DFT results

triclinic TlCoFe₂Br₈ (P1, no. 1) by r²SCAN+U+rVV10 → m(Co) -2.62 μB